glassy InGaZnO4, Ga atom (bonded to 5 O; 3.37 Å from the defect) at an O vacancy holding two H (charge +2; as one H on metal and a hydroxyl; the missing O was bonded to 3 In and 1 Zn; nearest metals In at 2.0 Å, In at 2.3 Å, In at 2.4 Å, Zn at 2.4 Å and Zn at 3.0 Å) by LAK on r2SCAN geometries (remark: such values missed their lab check; a learned potential made the glass) -> quadrupole coupling C_Q of ⁷¹Ga -22.9 MHz